Calculated properties

When the gas-phase reaction Ta(NtBu)(NEt2)3 → Ta(NtBu)(NEt2)2 + NEt2 is calculated with a collision-limit estimate on ωB97M-V//PBE0-D3(BJ) (remark: not checked against measurements), the maximum possible log10 k∞ at 200 °C, k∞ in s⁻¹ is -20.7, the maximum possible log10 k∞ at 300 °C, k∞ in s⁻¹ is -13.4 and the maximum possible log10 k∞ at 400 °C, k∞ in s⁻¹ is -8.3. We ran BEEF-vdW on rescaled rev-vdW-DF2 geometries on substitutional Sn at the Ru site 4.2 Å below the Ru/Si-terminated (110) surface of CsCl-type RuSi (remark: the same calculation in rev-vdW-DF2 missed its lab check on pure metals) and found that its substitution energy E<sub>sub</sub> (Sn from solid α-Sn, Ru to solid Ru) is 4.94 eV. When a substrate-free Hf<sub>0.5</sub>Zr<sub>0.5</sub>O<sub>2</sub> film 6 cation layers thick, cut parallel to the (112) plane of the tetragonal P42/nmc crystal (indexed with a = 3.6 Å, b = 3.6 Å, c = 5.2 Å, alternating Hf/Zr layers, no adsorbates) is calculated with PBEsol on r²SCAN+rVV10 geometries (remark: not checked against measurements), the bulk energy of the parent phase with respect to monoclinic P21/c bulk is 106.6 meV per cation. We ran r²SCAN-D4/SMD//B3LYP-D4 on the aqueous cleavage of the Si-O bond of Si(OH)F2-OSiH3 (a cluster model of SiO2) by water (helped by F⁻) (3 further explicit waters, etchant at 1 mol/L, associative path) (remark: this method missed its lab check) and found that its Δ‡G at 25 °C (greatest increase from the reactants or any preceding local minimum, counting those off the path) is 56.5 kJ mol⁻¹ and its log10(k<sub>Eyring</sub>/s⁻¹) per bond at 25 °C with 1 mol/L etchant is 2.9.